With scalar-relativistic r²SCAN, we obtain for an isolated pair of neutral Na and Ca atoms (lowest electronic state found, the interaction energy over the bare nuclei's repulsion) (remark: not checked against measurements) a Coulomb screening function at an internuclear distance of 0.125 Å of 0.434, a Coulomb screening function at an internuclear distance of 0.15 Å of 0.381, a Coulomb screening function at an internuclear distance of 0.2 Å of 0.294, a Coulomb screening function at an internuclear distance of 0.25 Å of 0.230, a Coulomb screening function at an internuclear distance of 0.3 Å of 0.186 and a Coulomb screening function at an internuclear distance of 0.35 Å of 0.155. Calculations on the sulfur–copper neutral-atom pair in isolation (lowest state found, V(r)/(Z_1Z_2e²/4πε_0r)) with scalar-relativistic r²SCAN (remark: not checked against measurements) yield a Coulomb screening function at an internuclear distance of 1.8 Å of -0.000737.